First-principles data

Task: estimate the MACE-MPA-0 (machine-learned potential) result for the (110) surface plane of β-brass (CuZn) (film thickness 12.3 Å).
Answer: γ_surf 1.02 J/m²

Q: What does DFT (r2SCAN) give for the (110) surface of AlCu (P4/mmm) (4.0 Å film) (remark: doubtful: it includes the strain energy of another functional's geometry)?
A: The γ_surf is 1.35 J/m².

Q: What does PET-OMat-S (machine-learned potential) give for the orthorhombic TiWSi4(110) surface (F222) (film thickness 4.0 Å) (remark: doubtful)?
A: The γ_surf is 1.84 J/m².

Task: estimate the DFT (r2SCAN) result for the C40 tantalum digermanide(0001) surface (film thickness 11.2 Å) (remark: doubtful: it includes the strain energy of another functional's geometry).
Answer: γ_surf 1.88 J/m²

Task: estimate the SevenNet-l3i5 (machine-learned potential) result for the trigonal Ge3Si2C3(11-20) surface (P3m1) (film thickness 4.9 Å).
Answer: γ_surf 0.72 J/m²

Task: estimate the DFT-PBE result for the rutile-type rhodium dioxide(001) surface (film thickness 4.7 Å).
Answer: γ_surf 2.09 J/m²

Task: estimate the DFT-PBEsol result for the cubic TiCo(110) surface (Pm-3m) (film thickness 12.5 Å).
Answer: γ_surf 1.99 J/m²

Q: What does DFT (r2SCAN) give for the orthorhombic PtNi2(001) surface (Immm) (film thickness 3.9 Å) (remark: doubtful: it includes the strain energy of another functional's geometry)?
A: The γ_surf is 2.14 J/m².